Compound & Symmetry & System & Method & Result \\
\hline
Ir$_{2}$Mo & Pnma & (100) surface, film thickness 4.8 Å & r²SCAN+SOC & calculated band gap 0.0 eV \\
Rh$_{11}$MoTi$_{4}$ & Amm2 & two solute atoms near each other & DFT (LDA) & density of states within about 0.4 eV of the Fermi level 0.852 states/eV per atom \\